{"compound": "WSi2(001) contact to Rb2TeCl6(100)", "method": "r²SCAN+rVV10 with HSE06 band edges", "remark": "this method failed a lab check: a barrier's change between two metals on one substrate", "electron barrier [eV]": 1.03, "hole barrier [eV]": 2.05}
{"compound": "amorphous Ho0.6Sc0.4O1.5 on 4H-SiC", "method": "dielectric-dependent PBE0", "remark": "a learned potential made the glass; 4f levels left out", "calculated insulator gap [eV]": 5.839}
{"compound": "a-Al2O3/crystalline HfWN2 interface, interfacial oxygen 4.5 nm⁻²", "method": "r2SCAN", "remark": "a learned potential made the glass; this method failed its lab check", "effective work function [eV]": 4.898}
{"compound": "Pd(001)/HfO2(101) (tetragonal zirconia structure) stack", "method": "r²SCAN+rVV10", "spacing [Å]": 1.75}
{"compound": "amorphous SiO2/largely crystalline HfO2 with an oxide layer of Pm, at 3.6×10¹⁴ cations/cm²", "method": "r2SCAN", "remark": "a learned potential made the glass; this method failed its lab check", "threshold shift [V]": -0.421, "added thickness [Å]": 1.314, "energy per cation from its crystalline oxide [eV]": -0.361}
{"compound": "Bi(0001) on Ga2O3(100) (β-gallia structure)", "method": "r²SCAN+rVV10 with HSE06 band edges", "electron barrier [eV]": 0.62}
{"compound": "Ni(001) on CeO2(111) (fluorite structure)", "method": "r²SCAN+rVV10", "spacing [Å]": 1.51}
{"compound": "Sr2Ge(100)/ScAlN2(010) [wurtzite (10-10)] junction", "method": "r²SCAN+rVV10 with HSE06 band edges", "valence offset (film less substrate) [eV]": 2.24, "conduction offset (film less substrate) [eV]": -1.18}
{"compound": "Y5Ge3/Ge(001) Schottky contact", "method": "r2SCAN", "interface energy [J/m²]": 0.21}
{"compound": "ErSb/6H-SiC(000-1) Schottky contact", "method": "r²SCAN with HSE06 band edges", "remark": "this method failed its lab check; 4f levels left out", "electron barrier [eV]": 1.82, "hole barrier [eV]": 1.09}
{"compound": "InP(110)/CuAlSe2(101) junction", "method": "r²SCAN+rVV10 with HSE06 band edges", "valence offset (film less substrate) [eV]": 0.04, "conduction offset (film less substrate) [eV]": -0.88}
{"compound": "a-Al0.8Sc0.2O1.09N0.27 gate dielectric on GaN", "method": "r²SCAN with hybrid band edges", "remark": "a learned potential made the glass", "hole barrier [eV]": 0.689}
{"compound": "HfRh3/ZnSe(001) Schottky contact", "method": "r²SCAN with HSE06 band edges", "remark": "this method failed its lab check", "electron barrier [eV]": 0.35, "hole barrier [eV]": 1.94}
{"compound": "Fe(110)/SiO2(100) (rutile structure) stack", "method": "r²SCAN+rVV10 with HSE06 band edges", "electron barrier [eV]": 3.65}
{"compound": "NiP/3C-SiC(001) Schottky contact", "method": "r²SCAN with HSE06 band edges", "remark": "this method failed its lab check", "electron barrier [eV]": 0.29, "hole barrier [eV]": 1.93}
{"compound": "ScNi/Ge(110) Schottky contact", "method": "r2SCAN", "interface energy [J/m²]": -0.56}